Calculated properties

crystal; space group; case; functional; result
CaN2Cl2; C2/m; +2.4% biaxial strain in the (001) plane; DD-r²SCANH; calculated smallest direct gap 10.04 eV
AgAl2Cu; No. 139; -; HISS; "density of states within about 0.2 eV of the Fermi level 0.292 states/eV per atom; mean Fermi velocity 10.17 10⁵ m/s"
AgNiSn; No. 139; -; r²SCAN+rVV10; volume 17.2 Å³/atom
MoNiRuW; No. 25; -; HISS+SOC; volume 13.6 Å³/atom